| Formula | Symmetry | Case | Functional | Net spin on all the Al atoms [electrons] | Net spin on all the C atoms [electrons] | Net spin on all the Ca atoms [electrons] | Net spin on all the O atoms [electrons] |
|---|---|---|---|---|---|---|---|
| α-Al2O3 | #167 | C_Al-Ca_Al associate, q = -1, S = 1/2, approximately C1 symmetry | HSE06 hybrid DFT | 0.03 | 0.70 | 0.00 | 0.27 |